Computed values

formula & symmetry & system & method & remark & result \\
\hline
In5P2As3 & Cm & - & PET-OMat-S (machine-learned potential) & without LO-TO splitting & highest optical phonon frequency at Γ 301 1/cm \\
Cd2 Se3 Te1 Zn2 & Cm & -4.5% biaxial (001) strain at constant perpendicular cell length & Stillinger-Weber (force field) & - & E_strained − E_unstrained 52.30 meV atom⁻¹; average in-plane normal stress (+ tensile, − compressive) -7.636 GPa \\
In1 Pb1 Te2 & P4/mmm & - & r2SCAN meta-GGA & - & cell volume per atom 33 A^3/atom \\
Ni6 Pt15 Ti7 & P-3m1 & - & DFT (PBE) & - & cell volume per atom 14 A^3/atom \\